First-principles data

- FeNi2 in Cmmm, +0.75% biaxial strain in the (100) plane: EAM (force field) strain energy 1.222 meV atom⁻¹, average in-plane stress (tensile positive) 2.390 GPa
- magnesium metasilicate in #12, uniaxially strained by +2.25% along [010], zero transverse strain: SevenNet-0 (machine-learned potential) strain energy 5.008 meV atom⁻¹, uniaxial stress σ (positive in tension) 6.775 GPa
- lanthanum iron phosphide (LaFe4P12) in #204, biaxially strained by +2.25% in the (001) plane: MACE-MPA-0 (machine-learned potential) strain energy 16.54 meV atom⁻¹, average in-plane stress (tensile positive) 7.984 GPa
- Ti2NbMoC4 in R3m, +6.75% shear strain between [0001] and [1-100]: MACE-MPA-0 (machine-learned potential) strain energy 30.46 meV atom⁻¹, shear stress component 11.67 GPa
- Ru2GeSi in P21, +1.5% biaxial strain in the (001) plane: DFT-PBEsol strain energy 5.039 meV atom⁻¹, average in-plane stress (tensile positive) 3.936 GPa
- Sn3S2Se in P-3m1, -0.5% uniaxial strain along [11-20]: DFT-PBEsol strain energy 0.126 meV atom⁻¹, uniaxial stress σ (positive in tension) -0.305 GPa
- hafnium titanium copper germanide (HfTiCu2Ge2) in #107, (110) in-plane biaxial strain of +3.6%, no out-of-plane cell relaxation: DFT-PBEsol (remark: doubtful) strain energy 41.06 meV atom⁻¹
- zinc bismuth tin oxide (ZnBi2SnO6) in #146, +1.5% strain applied along the [11-20] axis: MACE-MPA-0 (machine-learned potential) strain energy -0.202 meV atom⁻¹, uniaxial stress σ (positive in tension) 0.008 GPa